Crystal; Symmetry; Functional; Remark; Excess enthalpy over a mechanical mixture of C2/m Nb3Co8 and C2/m Nb3Ni8 [meV per atom]
Ni3Co5Nb3; No. 8; GGA-PBEsol; doubtful: it includes the strain energy of another functional's geometry; 22.08